Task: estimate the rev-vdW-DF2//r²SCAN+rVV10 result for the reaction EtOH → OEt* + H* (by O-H scission; EtOH = ethanol) on amorphous Ta2O5 with 4.7 OH per nm² (1.27 nm² cell) (remark: not checked against measurements; one patch of a glass that a learned potential made; the slab has a lower form).
Answer: ΔE_rxn (separated reactants → adsorbed products) -0.93 eV

Q: What does ωB97M-V//r²SCAN+rVV10 give for the reaction O-[C4H12NSi]* + HfCp2Cl2 → O-Hf(C5H5)2Cl* + [C4H12NSi]Cl (HfCp2Cl2 = dichlorobis(cyclopentadienyl)hafnium) at a full inhibitor layer of bis(dimethylamino)dimethylsilane (bound by SiMe2(NMe2)2 + H* → SiC4H12N* + C2H7N; 2.1 per nm²), less one molecule per cell, on a-SiO₂ (4.1 OH/nm²) (surface cell area 1.45 nm²) (remark: not checked against measurements; one patch of a glass that a learned potential made; the reference layer relaxed to a lower form; the slab has a lower form)?
A: The ΔE_rxn (separated reactants → adsorbed products) is -0.13 eV and the overall energy change of reaction from isolated reactants to isolated products is 0.14 eV.

Task: estimate the RPBE//rev-vdW-DF2 result for the reaction CH3I* → CH3* + I* on Co(0001) (remark: not checked against measurements).
Answer: reaction energy with each species adsorbed separately -1.31 eV

Task: estimate the rev-vdW-DF2 result for the formation of Mo(HI)(NH)I₃* from Mo(NH₂)I₄* on the Mo/N-terminated (001) surface of β-Mo₂N (remark: this method puts whole depositions too far uphill; the program warned about an electronic state).
Answer: reaction energy with each species adsorbed separately 1.70 eV

Q: What does optB88-vdW//rev-vdW-DF2 give for *CH₃O → *CH₃ + *O over Rh(111) (remark: not checked against measurements)?
A: The reaction energy with each species adsorbed separately is -0.19 eV.

Q: What does RPBE//rev-vdW-DF2 give for the reaction ScCp2Cl* + Al(N(CH3)2)2* → ScCp2* + Al(N(CH3)2)2Cl* on Al/Sc-terminated Al3Sc(111) (remark: this method puts whole depositions too far uphill)?
A: The reaction energy with each species adsorbed separately is 0.63 eV.

Q: What does r²SCAN on r²SCAN+rVV10 geometries give for the reaction Si-C + CH3OH → Si-OCH3 + H-C of one molecule with one Si-C bond in hydrogenated amorphous silicon carbonitride (SiCN:H) with 39% H (modelled as Si36N22C28H54) (at one 1.9 Å bond picked as typical, with the attacked Si bonded to 1 N and 3 C, and the leaving C to 1 H and 3 Si at angles of 104°, 110° and 121° to the bond) (remark: the same calculation in r2SCAN+rVV10 missed its lab check on reaction energies; the glass is a bond-switching model)?
A: The overall reaction energy from the free gas molecule and guest-free glass to the product (negative if downhill) is 2.00 eV.

Task: estimate the rev-vdW-DF2 result for the reaction Ti(N(CH3)2)3(Cp)* → Ti(N(CH3)2)3* + (Cp)* on Si-terminated C54-TiSi2(111) (remark: this method puts whole depositions too far uphill; the surface itself rearranges).
Answer: reaction energy with each species adsorbed separately -0.25 eV

Task: estimate the rev-vdW-DF2//r²SCAN+rVV10 result for the reaction RuO4 → RuO4* (between the inhibitors) at a full inhibitor layer of butanoic acid (bound by nPrCOOH → C4H7O2* + ½ H2; 6.1 per nm²) on bare copper(111) (surface cell area 1.48 nm²) (remark: not checked against measurements; the inhibitors move aside, over an unknown barrier).
Answer: ΔE_rxn (separated reactants → adsorbed products) -0.98 eV

Q: What does ωB97M-V//r²SCAN+rVV10 give for the reaction Hf(MeCp)2Me2 → Hf(MeCp)2Me* + Me* (Hf(MeCp)2Me2 = dimethylbis(methylcyclopentadienyl)hafnium) on hydroxylated monoclinic ZrO₂(1̄11) facet bearing 4.5 bridging OH groups per square nanometer (surface cell area 1.33 nm²) (remark: not checked against measurements)?
A: The reaction energy with the products still adsorbed and the surface annealed, referenced to the separated reactants is -1.51 eV.

Q: What does optB88-vdW//rev-vdW-DF2 give for dissociation of adsorbed SiH₂CH₃ into SiHCH₃* and H* on Si-terminated NiSi₂(111) (remark: not checked against measurements)?
A: The reaction energy with each species adsorbed separately is 0.15 eV.

Q: What does r²SCAN+rVV10 give for the reaction OH* + H* → O* + H2(g) (elimination from an adsorbed fragment; the group's H leaves with the other site's H) at two neighbouring top atoms (Ga-OH and Ga-H) on otherwise H-covered GaN(0001) (H on three top atoms in four, 1.05 nm² cell) (remark: not checked against measurements; the surface rearranged as it relaxed)?
A: The reaction energy with products at infinite separation is 1.26 eV, the reaction energy, final state = products on the surface before desorption is 1.14 eV and the desorption energy of the gas-phase product is 0.11 eV.

Task: estimate the optB88-vdW//rev-vdW-DF2 result for *CHOH → *COH + *H over Ru(0001) (remark: not checked against measurements).
Answer: reaction energy with each species adsorbed separately -0.84 eV

Task: estimate the rev-vdW-DF2 result for HfI₂* + H* → HfI* + HI* on the Si-terminated HfSi(210) surface (b < c < a) (remark: this method puts whole depositions too far uphill).
Answer: reaction energy with each species adsorbed separately 2.32 eV

Q: What does RPBE//rev-vdW-DF2 give for the reaction Al(CH3CH(CH2)CH3)2(Cp)* → Al(CH3CH(CH2)CH3)2* + (Cp)* on Al-terminated θ-CuAl2(001) (remark: this method puts whole depositions too far uphill)?
A: The reaction energy with each species adsorbed separately is -0.65 eV.

Task: estimate the r²SCAN+rVV10 result for the reaction Cl* + H* → HCl(g) (recombinative desorption) at neighbouring atoms of two dimers in one row (Si-Cl and Si-H) on otherwise bare Si(001)-2×1 with one As atom in the nearest like top site that isn't bonded to the site (2.36 nm² supercell) (remark: not checked against measurements).
Answer: reaction energy with products at infinite separation 2.86 eV

Q: What does r²SCAN+rVV10//rev-vdW-DF2 give for (CH₃)₂NNH₂(a) → CH₃N(CH₃)NH(a) + H(a) on HfN(100)-Hf/N (remark: not checked against measurements; the program warned about an electronic state)?
A: The reaction energy with each species adsorbed separately is -1.16 eV.

Task: estimate the rev-vdW-DF2 result for the reaction Ru(CH3C(O)CC(CH3)O)(acac)* → Ru(acac)* + CH3C(O)CC(CH3)O* on Ru/Si-terminated CsCl-type RuSi(110) (acac: acetylacetonate) (remark: this method puts whole depositions too far uphill).
Answer: reaction energy with each species adsorbed separately 0.12 eV

Q: What does rev-vdW-DF2//r²SCAN+rVV10 give for the etch step (*Si)2(*SiH)SiH + F2(g) → (*Si)(*SiH)SiHF + *SiF (F2 breaking the Si-Si back bond; biaxially strained by +2%) on hydrogen-passivated Si(100)-2×1 surface with one hydrogen atom on each dimer atom (cell area 1.23 nm²) (remark: not checked against measurements)?
A: The reaction energy ΔEr (product relative to isolated reactants) is -6.69 eV.

Q: What does RPBE//rev-vdW-DF2 give for dissociation of adsorbed Ir(CH₃C(O)CC(CH₃)O) into Ir* and CH₃C(O)CC(CH₃)O* on Ir(111) (remark: this method puts whole depositions too far uphill)?
A: The reaction energy with each species adsorbed separately is 0.18 eV.

Q: What does rev-vdW-DF2//r²SCAN+rVV10 give for the reaction [C4H9S]* + Hf(OtBu)4 → OtBu* + [C4H9S]Hf(OtBu)3 (Hf(OtBu)4 = tetrakis(tert-butoxo)hafnium) at a full inhibitor layer of butanethiol (bound by BuSH + OH* → C4H9S* + H2O; 3.3 per nm²) on a-HfO₂ (6.7 OH/nm²) (surface cell area 1.19 nm²) (remark: not checked against measurements; one patch of a glass that a learned potential made; the separated products may be too high)?
A: The overall energy change of reaction from isolated reactants to isolated products is 0.37 eV.

Task: estimate the optB88-vdW//rev-vdW-DF2 result for *HCHO → *CH₂ + *O over Pt(111) (remark: not checked against measurements).
Answer: reaction energy with each species adsorbed separately 0.22 eV

Task: estimate the RPBE//rev-vdW-DF2 result for the dissociation of adsorbed CH₃NH into adsorbed CH₃ and NH on the Al-terminated RuAl(100) surface (remark: not checked against measurements).
Answer: reaction energy with each species adsorbed separately 0.06 eV

Q: What does r²SCAN+rVV10//rev-vdW-DF2 give for the elementary step SiI₂OC(CH₃)(CHC(CH₃)(O))* → acac* + SiI₂* over the Co/Si-terminated CoSi(100) slab (acac: acetylacetonate) (remark: not checked against measurements; an adsorbate has partly split; the slab's lower magnetic state isn't used)?
A: The reaction energy with each species adsorbed separately is -0.25 eV.

Task: estimate the RPBE//rev-vdW-DF2 result for AlHCl₂(a) → AlHCl(a) + Cl(a) on NiAl(110)-Al/Ni (remark: this method puts whole depositions too far uphill).
Answer: reaction energy with each species adsorbed separately 0.52 eV

Q: What does optB88-vdW//r²SCAN+rVV10 give for the reaction benzotriazole → C6H5N3* (with its ring open) on bare molybdenum(110) (surface cell area 1.12 nm²) (remark: not checked against measurements)?
A: The ΔE_rxn (separated reactants → adsorbed products) is -4.33 eV.

Task: estimate the RPBE//r²SCAN+rVV10 result for the etch step (*N)2(*NH)SiF + HF(g) + H2O(g) → (*N)(*NH)SiF2 + *NH + H2O(g) (HF breaking the Si-N back bond (to *N), with H2O as the proton's relay) on a-Si₃N₄ (NH₂ areal density = 4.3 nm⁻², NH areal density = 4.3 nm⁻²) (Si site with initial bond lengths Si-F 1.61 Å and Si-N 1.70, 1.78, 1.82 Å, breaking the 1.78 Å bond, 1.16 nm² cell) (remark: not checked against measurements; its edge-sharing tetrahedra may be unusually reactive; one patch of a glass that a learned potential made; one site of one small amorphous model; the surface is metastable, as it has a lower form).
Answer: relative energy of the separated products (separated reactants = 0) -0.58 eV and reaction energy from separated reactants to adsorbed products -0.81 eV

Q: What does rev-vdW-DF2 give for the dissociation of adsorbed AlH₂(CH₃O) into adsorbed AlH₂ and CH₃O on the Al-terminated Al₃Ta(110) surface (remark: this method puts whole depositions too far uphill)?
A: The reaction energy with each species adsorbed separately is 0.66 eV.

Q: What does optB88-vdW//rev-vdW-DF2 give for COH* → CO* + H* on the Sc/Si-terminated ScSi(010) surface (lattice constants c < a < b) (remark: not checked against measurements; the program warned about an electronic state)?
A: The reaction energy with each species adsorbed separately is -1.46 eV.

Task: estimate the optB88-vdW//rev-vdW-DF2 result for the reaction TiCp(NH)Cl* → TiCpCl* + NH* on N/Ti-terminated TiN(100) (remark: this method puts whole depositions too far uphill).
Answer: reaction energy with each species adsorbed separately 1.79 eV

Task: estimate the RPBE//rev-vdW-DF2 result for the surface reaction CH₃C(CH)CH₂(ads) + O(ads) → CH₃C(CH)CH(ads) + OH(ads) on W(110) (remark: not checked against measurements).
Answer: reaction energy with each species adsorbed separately 0.76 eV

Q: What does PBE0-D3(BJ) on r²SCAN+rVV10 geometries give for the reaction Si-N + HF → Si-F + H-N of one molecule with one Si-N bond in amorphous Si₅₂N₅₆H₁₆ (a model of Si-rich SiN:H at 13 at.% H concentration) (for one 1.85 Å Si–N bond chosen for its low-energy transition state, attacked Si coordinated by 4 N, leaving N by 3 Si, Si–N–Si angles 110° and 131° to that bond) (remark: the same calculation in r2SCAN+rVV10 missed its lab check on reaction energies; the glass is a bond-switching model; the molecule splits at another bond first)?
A: The overall reaction energy from the free gas molecule and guest-free glass to the product (negative if downhill) is -1.68 eV.